* tetragonal TaV₂W₃ (P4/mmm, tetragonal), Re at the W position (Re_W) (next to 8 V and 6 W), sublattice concentration 1/12: HSE N(E) within ~0.4 eV of EF 0.634 states/eV per atom